compound; case; functional; remark; ΔE_vac (adsorbate-covered minus adsorbate-free surface) [eV]
NH₂- and H-passivated Si(100)-2×1 (one of each per dimer, NH₂ lining one side of the row and H the other); adsorbed product of the step N-H* + Hf(NEtMe)4 → N-Hf(NEtMe)3* + HNEtMe, coverage 0.85 per nm²; r2SCAN on r2SCAN+rVV10 geometries; the product may have lower forms; 0.12